Computed values

## hydroxylated α-cristobalite SiO2(101) with 4.9 single silanols per nm², reaction Y-O-H* + Hf(NMe2)4 → Y-O-Hf(NMe2)3* + HNMe2 (next cycle's ligand exchange; following O-H* + YCp3 → O-Y(C5H5)2* + CpH and then O-Y(C5H5)2* + H2O → O-Y(C5H5)(OH)* + CpH and then O-Y(C5H5)(OH)* + H2O → O-Y(OH)2* + CpH; the grafted Y is bonded to three O and one OH of the surface), A = 1.63 nm² per surface cell
rev-vdW-DF2//r²SCAN+rVV10 results
remark: not checked against measurements; a surface group had already gained or lost an atom, unlike in the equation; includes a rearrangement after desorption; other bonds change too; the reference surface relaxed to a lower form; the starting fragment isn't quite the equation's
desorption energy of the gaseous product: -0.57 eV